First-principles data

[DFT-r2SCAN] Sr2ZrGe4O12 (space group P4/nbm): shear modulus = 61 GPa, Young's modulus = 158 GPa
[DFT-r2SCAN] Rb2Mg3Mo6O16 (space group P-3m1): shear modulus = 54 GPa, Young's modulus = 140 GPa